{"compound": "fluorine-modified α-Al2O3(0001) (10.2 O/nm² of the bare surface replaced, each by 2 F)", "system": "lateral cell area of 1.37 nm²", "method": "HSE06//r2SCAN+rVV10", "remark": "a rebuilt layer, which a real surface needn't reach", "conduction band minimum of the slab's upper half relative to vacuum [eV]": -2.43}